Relaxed structures from a DFT study of an extra Ar atom in amorphous MoN

They can include metastable forms, forms that only their symmetry keeps from distorting, and reference structures, such as a clean host or a free molecule. Many lattices were held, and may come from another functional. Learned potentials proposed many of the starting structures, and made any amorphous part.

A cell of the glass after its guest was taken out (56 Mo and 56 N atoms), relaxed in r2SCAN:
112
Lattice="10.7448 -0.1602 0.0032 -0.1584 11.0033 0.1257 0.0035 0.1262 10.7966" pbc="T T T"
N 1.901 3.957 0.097
Mo -0.04 8.676 0.343
Mo 5.892 5.755 0.468
N 2.048 0.116 0.628
N 5.644 3.733 0.748
N 1.936 8.34 0.719
N 7.709 2.034 0.826
N 10.289 2.403 0.766
N 7.807 5.106 0.831
Mo 8.52 9.969 0.817
N 4.721 0.254 1.233
Mo 0.208 0.737 1.206
Mo 3.674 3.85 1.167
N 4.099 6.058 1.278
Mo 5.885 9.52 1.517
Mo 5.798 1.894 1.58
Mo 3.223 9.565 1.745
Mo 0.815 3.704 1.849
N 6.294 7.526 1.754
N 0.894 5.707 1.92
N 9.339 8.466 2.005
N 9.119 0.112 2.332
Mo 2.842 1.178 2.315
Mo 8.947 2.279 2.477
Mo 2.638 6.288 2.572
Mo 10.321 6.825 2.702
Mo 8.136 5.11 2.783
N 4.212 2.629 2.93
N 1.027 0.245 3.017
N 6.972 1.77 3.24
Mo 5.483 6.208 3.188
Mo 7.717 7.796 3.23
N 3.152 8.182 3.181
Mo 10.224 9.6 3.452
Mo 7.188 10.735 3.5
N 3.413 10.712 3.666
Mo 3.034 3.956 3.81
Mo 0.441 1.984 3.939
N 1.097 3.862 3.923
N 6.582 4.742 3.981
Mo 5.161 1.068 4.086
N 3.692 5.853 4.313
Mo 4.655 9.265 4.264
Mo 10.034 4.459 4.43
N 0.274 6.372 4.544
N 8.443 9.255 4.51
N 9.38 2.396 4.597
N 6.157 7.539 4.589
Mo 7.492 3.118 4.801
Mo 1.932 7.595 4.793
Mo 1.926 0.188 4.914
N 0.927 9.335 4.947
N 6.129 10.569 5.273
Mo 10.051 7.8 5.405
N 5.698 2.436 5.518
Mo 7.506 6.05 5.473
N 3.119 3.434 5.799
N 3.572 0.825 5.904
N 3.69 8.278 5.916
N 0.971 1.84 5.958
Mo 3.957 5.185 6.187
Mo 9.681 1.196 6.399
Mo 7.657 9.78 6.528
N 10.462 4.3 6.559
N 5.867 5.657 6.614
Mo 6.773 1.063 6.732
N 8.084 2.603 6.708
Mo 5.514 7.718 6.668
N 8.933 6.315 6.792
N 0.821 7.567 6.822
Mo 4.152 10.134 6.759
Mo 1.489 3.675 6.909
Mo 4.468 2.356 7.015
N 9.405 8.892 7.039
Mo 0.661 9.654 7.091
Mo 2.672 6.968 7.369
Mo 2.255 0.828 7.601
N 5.897 9.565 7.637
N 8.379 0.241 7.764
N 0.191 0.465 7.808
Mo 0.028 5.994 7.854
N 2.59 9.733 7.869
Mo 9.213 3.503 8.075
N 4.44 4.017 8.169
Mo 8.232 7.64 8.243
N 5.926 1.546 8.567
N 1.753 2.68 8.591
Mo 5.211 5.894 8.587
N 4.176 7.641 8.588
Mo 9.376 9.852 8.883
Mo 2.689 4.625 9.033
Mo 10.657 1.709 9.193
N 7.538 3.503 9.24
N 0.507 9.244 9.248
N 3.426 0.652 9.273
N 1.834 6.471 9.254
Mo 5.811 8.499 9.407
N 9.85 5.038 9.505
Mo 5.595 3.305 9.641
N 6.854 6.73 9.583
Mo 7.758 1.486 9.695
Mo 2.279 9.913 9.947
Mo 5.168 0.34 10.091
N 9.531 0.413 10.247
N 8.77 8.463 10.231
Mo 2.436 2.079 10.525
Mo 3.317 7.342 10.452
N 6.743 10.225 10.476
Mo 8.915 6.527 10.606
Mo 8.881 3.691 10.837
Mo 0.551 6.015 10.793
N 4.285 9.237 10.781

A cell of the glass after its guest was taken out (56 Mo and 56 N atoms), relaxed in r2SCAN:
112
Lattice="10.7448 -0.1602 0.0032 -0.1584 11.0033 0.1257 0.0035 0.1262 10.7966" pbc="T T T"
N 1.99 3.99 0.059
Mo 5.872 5.687 0.543
Mo -0.028 8.658 0.537
N 10.413 2.457 0.633
N 2.188 0.23 0.658
N 7.836 2.028 0.785
N 5.726 3.713 0.772
N 1.972 8.375 0.775
N 7.81 5.054 0.855
Mo 8.528 9.998 0.969
Mo 0.286 0.734 1.119
Mo 3.734 3.778 1.147
N 4.842 0.231 1.201
N 3.955 5.962 1.178
Mo 5.919 9.49 1.394
Mo 5.906 1.885 1.546
N 6.084 7.483 1.712
Mo 0.898 3.772 1.798
Mo 3.234 9.782 1.818
N 0.986 5.769 1.935
N 9.192 8.391 1.971
Mo 2.566 6.968 2.168
Mo 2.855 1.358 2.342
Mo 9.169 2.24 2.343
N 9.183 0.109 2.383
Mo 10.224 6.769 2.667
Mo 8.078 5.389 2.752
N 1.106 0.226 2.964
N 4.352 2.663 2.958
N 7.079 1.614 3.172
Mo 5.106 6.405 3.172
Mo 7.493 7.833 3.209
N 2.84 8.571 3.323
Mo 10.29 9.591 3.39
Mo 7.197 10.645 3.594
N 3.523 10.913 3.732
Mo 3.151 4.045 3.81
Mo 0.71 2.016 3.95
N 1.215 3.962 3.885
N 3.181 6.079 3.994
Mo 5.262 1.1 4.099
Mo 4.695 9.17 4.181
Mo 10.069 4.3 4.316
N 9.554 2.078 4.472
N 0.056 6.376 4.537
N 7.98 4.628 4.609
N 6.008 7.606 4.619
N 8.474 9.219 4.559
Mo 7.721 2.738 4.704
Mo 1.734 7.618 4.808
Mo 2.034 0.073 4.882
N 0.674 9.431 5.156
N 6.046 10.519 5.333
Mo 9.926 7.835 5.379
N 5.792 2.466 5.509
Mo 7.119 6.062 5.541
N 3.228 3.608 5.821
N 1.009 1.646 5.947
Mo 3.499 5.591 5.91
N 3.613 8.342 5.854
N 3.554 0.902 5.969
N 10.41 4.296 6.445
N 5.357 5.75 6.407
Mo 9.707 1.237 6.493
Mo 7.63 9.596 6.578
Mo 6.777 0.935 6.718
N 8.104 2.515 6.682
Mo 4.088 10.13 6.736
Mo 1.429 3.569 6.848
N 0.782 7.424 6.795
Mo 5.494 7.863 6.822
Mo 4.529 2.378 6.945
N 8.05 5.36 7.147
N 9.289 8.561 7.232
Mo 0.517 9.438 7.436
Mo 2.188 0.71 7.602
N 8.414 0.148 7.678
Mo 2.704 7.415 7.679
N 5.841 9.825 7.741
N 0.15 0.422 7.886
Mo 0.512 5.736 7.858
Mo 8.026 7.133 7.923
Mo 9.089 3.657 7.987
N 2.609 9.587 7.997
N 4.379 3.912 8.225
N 5.954 1.534 8.546
Mo 5.213 5.773 8.451
N 1.8 2.67 8.558
N 4.599 7.711 8.707
Mo 2.707 4.711 9.037
Mo 9.273 9.88 9.061
N 3.421 0.619 9.215
Mo 10.709 1.751 9.197
N 7.494 3.539 9.272
Mo 6.46 8.689 9.334
N 9.92 5.199 9.425
N 1.872 6.615 9.395
N 0.398 9.112 9.428
N 6.757 6.545 9.564
Mo 7.836 1.529 9.655
Mo 5.56 3.24 9.668
N 8.418 8.291 9.845
Mo 5.177 0.284 10.033
Mo 2.265 9.923 10.015
N 9.549 0.435 10.273
Mo 3.494 7.375 10.332
Mo 2.509 2.1 10.461
N 6.877 10.411 10.48
Mo 8.97 3.776 10.703
Mo 8.887 6.534 10.654
Mo 0.54 6.088 10.828
N 4.231 9.319 10.835

A cell of the glass after its guest was taken out (56 Mo and 56 N atoms), relaxed in r2SCAN:
112
Lattice="10.7448 -0.1602 0.0032 -0.1584 11.0033 0.1257 0.0035 0.1262 10.7966" pbc="T T T"
N 1.876 3.973 0.098
Mo 5.854 5.702 0.443
Mo 0.036 8.58 0.501
N 2.088 0.202 0.664
N 7.691 2.024 0.831
N 10.21 2.427 0.813
N 2.046 8.392 0.78
N 5.611 3.76 0.895
N 7.803 5.169 0.903
Mo 8.567 9.949 0.942
N 4.784 0.269 1.206
Mo 0.209 0.765 1.193
Mo 3.611 3.776 1.211
N 4.044 6.082 1.159
N 6.449 7.52 1.444
Mo 5.791 1.903 1.647
Mo 5.877 9.496 1.622
Mo 3.219 9.814 1.807
Mo 0.768 3.676 1.867
N 9.242 8.356 1.926
N 0.863 5.638 1.967
Mo 2.442 6.791 2.082
Mo 2.785 1.376 2.346
N 9.151 0.075 2.366
Mo 8.97 2.294 2.465
Mo 10.214 6.743 2.68
Mo 7.993 4.961 2.825
Mo 5.077 7.128 2.904
N 1.07 0.186 2.997
N 4.201 2.703 3.104
Mo 7.62 7.805 3.174
N 3.227 8.327 3.189
N 6.999 1.669 3.292
Mo 10.28 9.552 3.425
Mo 7.21 10.674 3.632
N 3.429 10.922 3.723
N 1.026 3.842 3.946
Mo 2.961 4.051 3.916
N 3.346 5.953 3.9
Mo 0.502 1.913 3.965
N 6.608 4.52 4.147
Mo 5.201 1.065 4.186
Mo 4.643 9.372 4.367
N 9.412 2.274 4.541
Mo 10.001 4.438 4.502
N 0.203 6.364 4.494
N 6.062 7.753 4.597
N 8.497 9.189 4.554
Mo 1.835 7.591 4.689
Mo 7.518 2.934 4.811
Mo 1.979 0.113 4.91
N 0.852 9.352 5.123
Mo 7.039 6.097 5.248
Mo 10.003 7.768 5.394
N 6.147 10.561 5.381
N 5.743 2.384 5.655
N 3.334 3.661 5.892
N 3.611 8.186 5.893
N 3.56 0.862 5.96
N 1.004 1.735 5.96
Mo 3.445 5.729 5.978
N 8.703 6.202 6.097
N 5.355 5.728 6.347
Mo 9.679 1.126 6.365
N 10.477 4.235 6.52
Mo 7.752 9.634 6.625
N 8.146 2.508 6.709
N 0.877 7.338 6.741
Mo 5.594 7.863 6.739
Mo 6.771 0.939 6.818
Mo 4.182 10.168 6.786
Mo 1.565 3.582 6.899
Mo 4.466 2.353 7.09
N 9.369 8.582 7.23
Mo 0.642 9.398 7.331
Mo 2.241 0.757 7.633
N 5.951 9.824 7.731
N 8.461 0.198 7.754
N 0.194 0.326 7.775
Mo 2.766 7.514 7.778
Mo 0.582 5.712 7.893
Mo 8.071 7.06 7.865
N 2.676 9.65 7.991
Mo 9.308 3.467 8.052
N 4.466 3.902 8.33
Mo 5.25 5.753 8.392
N 5.985 1.533 8.645
N 1.761 2.629 8.608
N 4.703 7.724 8.69
Mo 9.388 9.867 9.031
Mo 10.662 1.598 9.111
Mo 2.737 4.681 9.105
N 7.622 3.505 9.164
N 3.46 0.676 9.302
N 9.844 5.131 9.338
Mo 6.542 8.645 9.285
N 1.848 6.583 9.424
N 0.497 9.124 9.409
N 6.834 6.504 9.455
Mo 7.813 1.482 9.714
N 8.48 8.255 9.737
Mo 5.737 3.319 9.759
Mo 2.325 9.938 10.014
Mo 5.236 0.259 10.082
N 9.576 0.405 10.312
Mo 3.475 7.416 10.278
Mo 2.396 2.106 10.514
Mo 8.878 6.495 10.555
N 6.872 10.297 10.56
Mo 8.848 3.755 10.804
Mo 0.485 5.983 10.83
N 4.28 9.316 10.899

A cell of the glass with one added Ar atom (1 Ar, 56 Mo and 56 N atoms), relaxed in r2SCAN:
113
Lattice="10.7448 -0.1602 0.0032 -0.1584 11.0033 0.1257 0.0035 0.1262 10.7966" pbc="T T T"
N 2.362 3.807 0.149
N 4.326 9.254 0.148
Mo 7.913 3.337 0.502
Mo 6.035 5.479 0.498
Mo 8.113 7.209 0.666
N 2.13 8.173 0.679
N 7.635 1.288 0.788
N 1.554 10.876 0.796
N 8.215 5.257 0.888
Mo 8.393 10.444 0.886
N 4.061 0.695 1.042
N 5.922 3.505 1.03
Mo 0.277 9.262 0.951
N 9.864 2.753 1.151
N 0.753 5.855 1.193
N 4.179 5.909 1.166
Mo 0.1 1.092 1.354
Mo 3.91 3.783 1.409
Mo 6.071 9.271 1.353
Mo 5.788 1.566 1.611
Mo 0.92 3.781 1.599
Mo 3.108 9.731 1.716
N 6.325 7.342 1.808
N 9.223 8.548 1.875
Mo 2.52 6.483 2.152
Mo 2.661 1.304 2.407
Mo 10.403 6.943 2.404
N 9.156 0.194 2.582
Mo 8.867 2.254 2.833
Mo 8.057 5.042 2.914
N 0.925 0.479 3.137
N 3.079 8.252 3.053
N 4.077 2.529 3.167
Mo 5.362 6.107 3.165
N 6.925 1.626 3.305
Mo 7.751 7.755 3.302
Mo 10.206 9.698 3.446
N 0.948 4.13 3.536
Mo 7.122 10.628 3.617
N 3.304 10.7 3.665
Mo 2.878 3.999 3.93
N 6.416 4.616 4.009
N 3.346 5.954 3.972
Mo 5.099 0.938 4.147
Mo 0.588 2.237 4.115
Mo 4.622 9.192 4.15
N 0.241 6.444 4.264
Mo 9.934 4.647 4.506
N 6.094 7.519 4.51
Mo 1.836 7.592 4.548
N 8.5 9.164 4.599
N 9.43 2.58 4.753
Mo 1.888 0.138 4.939
Mo 7.386 3.041 4.87
N 0.801 9.309 4.919
Mo 9.902 7.69 5.308
N 6.115 10.333 5.321
Mo 7.223 5.941 5.421
N 5.697 2.221 5.592
N 3.532 0.857 5.81
N 3.649 8.122 5.834
N 3.448 3.649 5.857
Mo 3.419 5.735 5.999
N 0.934 1.736 6.053
N 5.312 5.771 6.341
Mo 9.653 1.133 6.367
N 1.043 7.318 6.572
Mo 5.611 7.818 6.633
Mo 7.731 9.497 6.598
Mo 4.125 10.104 6.592
Mo 6.686 0.746 6.738
N 7.944 2.339 6.748
N 10.539 4.4 6.674
Mo 1.697 3.576 6.822
Mo 0.721 9.424 6.986
Mo 4.445 2.317 7.082
N 9.511 8.573 7.172
Mo 8.757 3.881 7.431
N 7.609 5.431 7.383
Mo 2.342 0.788 7.56
N 0.182 0.133 7.694
N 8.425 0.086 7.726
N 5.869 9.761 7.664
Mo 0.883 5.865 7.889
Mo 2.708 7.598 7.901
N 2.622 9.653 7.883
Mo 8.354 7.142 8.119
N 4.867 3.929 8.187
Mo 5.634 5.756 8.377
N 5.858 1.393 8.545
N 1.865 2.575 8.62
N 4.733 7.571 8.583
Mo 0.049 1.736 8.794
Mo 3.071 4.372 9.032
N 10.078 6.503 8.96
N 7.834 3.402 9.21
Mo 6.543 8.593 9.239
Mo 9.422 9.975 9.21
N 3.369 0.539 9.329
N 2.366 6.206 9.407
Mo 7.713 1.341 9.58
N 0.363 9.177 9.635
Ar 10.54 3.991 9.719
N 6.964 6.568 9.714
Mo 5.793 3.116 9.793
N 8.53 8.389 9.835
Mo 2.301 9.799 9.939
Mo 5.22 0.345 10.182
N 9.78 0.742 10.223
Mo 0.722 7.152 10.196
Mo 3.927 7.455 10.403
N 6.762 10.285 10.371
Mo 2.703 1.943 10.675

A cell of the glass after its guest was taken out (56 Mo and 56 N atoms), relaxed in r2SCAN:
112
Lattice="10.7448 -0.1602 0.0032 -0.1584 11.0033 0.1257 0.0035 0.1262 10.7966" pbc="T T T"
N 2.189 3.782 0.149
N 4.282 9.199 0.141
Mo 7.951 3.412 0.301
Mo 6.071 5.539 0.523
N 2.045 8.06 0.587
N 1.46 10.722 0.605
Mo 8.182 7.233 0.696
Mo 0.127 9.097 0.74
N 7.665 1.419 0.806
N 9.986 2.79 0.859
N 8.229 5.284 0.857
N 4.018 0.655 0.975
N 5.945 3.548 0.959
Mo 8.398 10.287 0.998
Mo 0.122 1.065 1.207
N 4.156 5.862 1.182
Mo 3.853 3.74 1.304
Mo 6.031 9.212 1.343
Mo 5.733 1.625 1.561
N 0.717 5.737 1.56
Mo 3.013 9.724 1.677
Mo 0.894 3.708 1.761
N 6.325 7.305 1.806
N 9.233 8.555 1.948
Mo 2.582 6.584 2.168
Mo 2.709 1.31 2.386
N 9.181 0.191 2.529
Mo 8.866 2.268 2.555
Mo 10.375 6.973 2.646
Mo 8.098 5.068 2.881
N 1.007 0.397 2.973
N 4.151 2.55 3.078
N 2.997 8.335 3.076
N 6.903 1.702 3.238
Mo 5.385 6.116 3.248
Mo 7.756 7.782 3.364
Mo 10.278 9.709 3.45
N 3.364 10.737 3.644
Mo 7.16 10.706 3.639
Mo 3.03 4.038 3.834
N 1.09 4.053 3.793
Mo 0.473 2.137 3.949
N 6.481 4.609 3.999
N 3.368 6.021 4.026
Mo 5.141 0.952 4.132
Mo 4.659 9.264 4.094
Mo 10.008 4.542 4.43
N 0.26 6.431 4.471
N 9.399 2.488 4.626
N 6.155 7.479 4.593
N 8.539 9.212 4.615
Mo 1.893 7.609 4.698
Mo 7.438 3.011 4.777
Mo 1.867 0.234 4.905
N 0.863 9.392 4.996
N 6.127 10.323 5.307
Mo 10.05 7.831 5.356
Mo 7.338 5.882 5.457
N 5.7 2.271 5.569
N 3.544 0.875 5.842
N 3.742 8.319 5.77
N 3.222 3.587 5.855
N 0.989 1.858 5.965
Mo 3.61 5.539 5.976
Mo 9.714 1.112 6.316
N 5.477 5.692 6.388
N 10.578 4.495 6.629
Mo 7.737 9.519 6.614
Mo 4.174 10.133 6.632
Mo 6.733 0.794 6.709
N 8.038 2.377 6.661
N 1.009 7.56 6.704
Mo 5.623 7.77 6.678
Mo 1.538 3.639 6.992
Mo 4.476 2.33 7.067
N 8.074 5.327 7.242
N 9.428 8.513 7.239
Mo 0.559 9.598 7.204
Mo 2.336 0.821 7.545
N 8.449 0.134 7.686
Mo 2.903 7.44 7.696
N 5.898 9.795 7.661
N 0.232 0.472 7.825
Mo 9.032 3.527 7.777
N 2.611 9.628 7.802
Mo 0.691 6.02 7.861
Mo 8.357 7.018 8.126
N 4.614 3.981 8.225
Mo 5.464 5.811 8.445
N 5.817 1.409 8.522
N 1.81 2.611 8.681
N 4.759 7.715 8.699
N 7.554 3.403 9.046
Mo 10.705 1.721 9.078
Mo 2.881 4.501 9.07
Mo 9.449 9.928 9.096
N 10.069 6.107 9.22
Mo 6.622 8.64 9.216
N 3.362 0.531 9.287
N 2.138 6.364 9.394
N 0.461 9.194 9.382
Mo 7.751 1.357 9.545
N 6.928 6.581 9.671
Mo 5.665 3.139 9.754
N 8.589 8.361 9.826
Mo 2.334 9.765 9.841
Mo 5.206 0.329 10.157
N 9.606 0.563 10.264
Mo 3.733 7.286 10.341
N 6.794 10.325 10.397
Mo 2.602 1.9 10.624
Mo 0.496 6.873 10.7

A cell of the glass after its guest was taken out (56 Mo and 56 N atoms), relaxed in r2SCAN:
112
Lattice="10.7448 -0.1602 0.0032 -0.1584 11.0033 0.1257 0.0035 0.1262 10.7966" pbc="T T T"
N 4.314 9.194 0.149
N 2.081 3.796 0.159
Mo 5.963 5.511 0.453
N 1.52 10.674 0.619
N 7.7 1.995 0.71
N 10.223 2.555 0.73
Mo 8.137 7.163 0.668
N 2.099 8.119 0.711
Mo 0.183 8.974 0.655
N 7.981 5.166 0.84
N 5.696 3.625 0.931
Mo 8.494 10.087 0.913
N 4.052 0.719 0.969
Mo 0.169 0.892 1.209
N 4.146 5.951 1.209
Mo 3.72 3.811 1.34
Mo 6.054 9.246 1.35
Mo 5.753 1.768 1.528
Mo 0.794 3.849 1.734
Mo 3.083 9.726 1.722
N 0.892 5.826 1.771
N 6.321 7.328 1.825
N 9.284 8.461 1.89
Mo 2.638 6.675 2.236
N 9.124 0.162 2.377
Mo 2.716 1.32 2.401
Mo 8.865 2.364 2.372
Mo 10.351 6.936 2.684
Mo 8.066 5.023 2.829
N 1.011 0.324 2.988
N 4.117 2.583 3.135
N 6.922 1.703 3.191
Mo 5.381 6.121 3.207
N 3.016 8.387 3.185
Mo 7.728 7.766 3.349
Mo 10.243 9.679 3.431
Mo 7.143 10.695 3.565
N 3.397 10.793 3.65
N 1.044 3.994 3.798
Mo 0.423 2.088 3.908
Mo 2.969 4.051 3.885
N 6.455 4.606 3.961
Mo 5.171 0.99 4.129
N 3.367 6.019 4.073
Mo 4.656 9.287 4.179
Mo 9.99 4.485 4.394
N 9.329 2.392 4.491
N 0.187 6.418 4.531
N 6.106 7.499 4.579
N 8.501 9.227 4.581
Mo 7.443 3.018 4.762
Mo 1.864 7.578 4.771
Mo 1.874 0.222 4.887
N 0.873 9.361 5.049
N 6.169 10.437 5.317
Mo 10.045 7.867 5.393
Mo 7.26 5.871 5.459
N 5.713 2.317 5.584
N 3.533 0.894 5.844
N 3.725 8.298 5.846
N 0.984 1.844 5.919
N 3.265 3.61 5.899
Mo 3.544 5.586 6.035
Mo 9.703 1.174 6.348
N 5.435 5.684 6.422
N 10.547 4.373 6.465
Mo 7.729 9.616 6.627
Mo 4.198 10.167 6.625
N 8.106 2.511 6.658
Mo 5.614 7.769 6.735
Mo 6.781 0.912 6.76
N 0.92 7.451 6.787
Mo 1.523 3.584 6.977
N 8.211 5.422 7.05
Mo 4.474 2.321 7.073
Mo 0.611 9.552 7.215
N 9.412 8.568 7.26
Mo 2.333 0.786 7.569
N 5.912 9.807 7.647
N 8.479 0.183 7.741
Mo 2.829 7.423 7.747
N 0.236 0.445 7.801
N 2.651 9.62 7.81
Mo 9.226 3.621 7.903
Mo 0.654 5.782 7.9
Mo 8.219 7.117 8.038
N 4.537 3.921 8.289
Mo 5.315 5.788 8.476
N 5.92 1.452 8.592
N 1.849 2.596 8.679
N 4.701 7.76 8.699
Mo 0.012 1.84 9.126
N 7.576 3.497 9.056
Mo 9.495 9.907 9.111
Mo 2.818 4.583 9.15
Mo 6.574 8.674 9.214
N 3.425 0.541 9.287
N 9.93 5.263 9.311
N 0.518 9.201 9.366
N 1.942 6.454 9.515
Mo 7.853 1.53 9.571
N 6.858 6.601 9.623
Mo 5.729 3.251 9.758
N 8.569 8.338 9.812
Mo 2.402 9.777 9.873
Mo 5.247 0.343 10.197
N 9.566 0.521 10.293
Mo 3.606 7.3 10.301
N 6.842 10.356 10.454
Mo 2.602 1.894 10.599
Mo 8.902 3.823 10.603
Mo 0.296 6.31 10.707

A cell of the glass after its guest was taken out (56 Mo and 56 N atoms), relaxed in r2SCAN:
112
Lattice="10.7448 -0.1602 0.0032 -0.1584 11.0033 0.1257 0.0035 0.1262 10.7966" pbc="T T T"
N 1.946 3.876 0.074
N 4.287 9.097 0.155
Mo 5.846 5.531 0.446
Mo 0.03 8.626 0.368
N 2.06 0.092 0.59
N 10.277 2.489 0.708
N 5.641 3.603 0.714
Mo 8.033 7.138 0.66
N 7.735 2.068 0.778
N 7.838 5.132 0.818
N 2.008 8.342 0.765
Mo 8.589 10.032 0.872
N 4.818 0.186 1.166
Mo 0.25 0.824 1.199
Mo 3.672 3.742 1.161
N 4.094 6.005 1.24
Mo 6.018 9.474 1.42
Mo 5.818 1.828 1.591
N 0.911 5.752 1.748
Mo 0.818 3.761 1.765
N 6.296 7.46 1.815
Mo 3.222 9.654 1.799
N 9.291 8.387 1.893
N 9.209 0.11 2.337
Mo 2.822 1.219 2.273
Mo 8.959 2.343 2.433
Mo 2.635 6.364 2.507
Mo 10.339 6.813 2.664
Mo 8.095 5.065 2.796
N 1.083 0.21 2.969
N 4.23 2.561 2.994
N 7.008 1.74 3.215
Mo 5.424 6.206 3.214
N 3.171 8.225 3.194
Mo 7.741 7.785 3.344
Mo 10.297 9.573 3.373
Mo 7.245 10.729 3.52
N 3.473 10.774 3.685
Mo 0.471 2.011 3.842
N 1.107 3.904 3.831
Mo 3.054 3.961 3.791
N 6.479 4.672 3.951
Mo 5.237 0.97 4.152
N 3.565 5.899 4.306
Mo 4.696 9.238 4.3
Mo 10.058 4.458 4.373
N 9.378 2.367 4.54
N 0.27 6.377 4.515
N 6.141 7.556 4.621
N 8.573 9.252 4.561
Mo 7.475 3.079 4.749
Mo 1.946 7.547 4.798
Mo 1.952 0.161 4.88
N 0.917 9.323 4.976
N 6.276 10.454 5.264
Mo 7.295 5.939 5.438
Mo 10.088 7.818 5.362
N 5.706 2.397 5.529
N 0.948 1.721 5.849
N 2.995 3.51 5.846
N 3.564 0.842 5.911
N 3.721 8.277 5.943
Mo 3.641 5.327 6.225
Mo 9.694 1.355 6.465
N 10.401 4.423 6.451
N 5.522 5.758 6.477
Mo 7.737 9.616 6.601
Mo 6.794 0.979 6.704
N 8.026 2.647 6.686
Mo 4.139 10.119 6.749
N 0.935 7.45 6.784
Mo 5.644 7.839 6.775
Mo 1.256 3.493 6.926
Mo 4.429 2.431 6.977
N 8.143 5.45 7.109
N 9.4 8.534 7.207
Mo 0.583 9.54 7.217
Mo 2.276 0.781 7.604
N 8.454 0.243 7.684
Mo 2.842 7.343 7.735
N 5.907 9.904 7.671
N 0.207 0.496 7.818
Mo 0.497 5.795 7.908
N 2.575 9.621 7.876
Mo 9.082 3.747 7.992
Mo 8.238 7.098 8.1
N 4.332 4.101 8.152
N 5.888 1.522 8.512
Mo 5.238 5.904 8.53
N 1.821 2.658 8.608
N 4.652 7.843 8.771
Mo 9.424 9.946 8.99
Mo 2.662 4.715 9.111
N 3.443 0.584 9.231
Mo 10.703 1.745 9.184
N 7.452 3.523 9.238
Mo 6.613 8.749 9.239
N 9.774 5.333 9.297
N 0.519 9.203 9.276
N 1.779 6.6 9.479
Mo 7.826 1.538 9.634
Mo 5.474 3.211 9.573
N 6.818 6.7 9.694
N 8.627 8.356 9.863
Mo 5.185 0.214 10.004
Mo 2.331 9.852 9.966
N 9.579 0.492 10.259
Mo 3.452 7.372 10.331
Mo 2.498 2.015 10.473
N 6.913 10.445 10.46
Mo 8.872 3.767 10.724
Mo 0.219 6.253 10.724

A cell of the glass after its guest was taken out (56 Mo and 56 N atoms), relaxed in r2SCAN:
112
Lattice="10.7448 -0.1602 0.0032 -0.1584 11.0033 0.1257 0.0035 0.1262 10.7966" pbc="T T T"
N 2.04 3.915 0.173
Mo 6.04 5.662 0.436
Mo 0.105 8.661 0.506
N 1.589 10.906 0.625
N 7.689 2.023 0.75
N 2.088 8.276 0.749
N 10.198 2.547 0.812
Mo 8.539 9.91 0.843
N 8.014 5.385 0.922
N 4.052 0.837 0.952
N 5.736 3.769 0.991
Mo 0.129 0.877 1.243
N 4.181 5.958 1.228
Mo 3.732 3.817 1.331
Mo 5.955 9.341 1.441
Mo 5.731 1.874 1.539
Mo 0.798 3.77 1.844
N 6.275 7.431 1.804
Mo 3.189 9.777 1.756
N 9.255 8.33 1.875
N 1.004 5.749 1.96
Mo 2.666 6.786 2.188
N 9.094 0.075 2.298
Mo 2.633 1.309 2.367
Mo 8.841 2.336 2.416
Mo 10.305 6.794 2.666
Mo 8.04 4.953 2.849
N 0.94 0.278 3.034
N 4.103 2.565 3.092
N 6.894 1.706 3.214
Mo 5.392 6.159 3.173
N 2.91 8.46 3.217
Mo 7.708 7.755 3.277
Mo 10.208 9.562 3.383
Mo 7.144 10.683 3.499
N 3.386 10.841 3.657
N 1.063 3.938 3.907
Mo 2.993 4.04 3.915
N 6.403 4.606 3.945
Mo 0.406 2.043 3.984
N 3.372 6.011 4.04
Mo 5.166 0.967 4.152
Mo 4.618 9.324 4.221
Mo 9.975 4.44 4.431
N 9.301 2.343 4.537
N 0.144 6.394 4.544
N 8.461 9.195 4.54
N 6.102 7.509 4.561
Mo 7.421 3.018 4.798
Mo 1.831 7.558 4.768
Mo 1.859 0.204 4.907
N 0.876 9.34 5.07
N 6.194 10.442 5.277
Mo 7.248 5.843 5.446
Mo 10.011 7.868 5.37
N 5.693 2.312 5.61
N 3.697 8.32 5.825
N 3.517 0.883 5.866
N 3.316 3.6 5.904
N 0.979 1.824 5.973
Mo 3.536 5.608 6.021
Mo 9.678 1.172 6.369
N 5.432 5.663 6.406
N 10.552 4.344 6.506
Mo 7.709 9.664 6.582
N 8.076 2.516 6.701
Mo 5.569 7.748 6.712
Mo 4.173 10.173 6.673
Mo 6.749 0.926 6.798
N 0.886 7.443 6.782
Mo 1.567 3.61 6.946
N 8.274 5.468 6.994
Mo 4.464 2.303 7.103
N 9.393 8.619 7.222
Mo 0.604 9.542 7.218
Mo 2.282 0.796 7.583
N 8.459 0.19 7.736
Mo 2.808 7.44 7.691
N 5.912 9.808 7.652
N 0.204 0.417 7.809
Mo 9.236 3.56 7.926
Mo 0.651 5.774 7.883
Mo 8.142 7.196 7.884
N 2.63 9.656 7.859
N 4.541 3.89 8.322
Mo 5.285 5.768 8.468
N 5.961 1.498 8.646
N 1.793 2.641 8.679
N 4.665 7.727 8.692
Mo 10.707 1.681 9.111
N 7.616 3.547 9.12
Mo 2.822 4.628 9.132
Mo 9.412 9.931 9.088
Mo 6.478 8.67 9.246
N 3.427 0.627 9.278
N 10.017 5.147 9.405
N 2.068 6.543 9.418
N 0.493 9.227 9.355
N 6.893 6.541 9.471
Mo 7.851 1.545 9.638
Mo 5.758 3.323 9.806
N 8.429 8.382 9.812
Mo 2.378 9.879 9.939
Mo 5.223 0.391 10.219
N 9.58 0.498 10.324
Mo 3.643 7.355 10.394
Mo 9.046 6.612 10.493
N 6.8 10.363 10.521
Mo 2.569 1.984 10.589
Mo 8.861 3.849 10.741
Mo 0.649 6.076 10.821
N 4.309 9.377 10.887
